First-principles data

Task: estimate the LAK on r²SCAN geometries result for an O atom (bonded to 1 In, 1 Ga and 2 Zn; 2.67 Å from the defect) at an O vacancy (charge +2; the missing O was bonded to 2 In, 1 Ga and 1 Zn; nearest metals Ga at 2.1 Å, In at 2.2 Å, In at 2.7 Å, Zn at 2.9 Å and Ga at 3.1 Å) in InGaZnO4 (amorphous, low density, 4.75 g/cm³) (remark: such values missed their lab check; a learned potential made the glass; includes a lasting rearrangement of the glass).
Answer: NQCC C_Q for ¹⁷O 1.72 MHz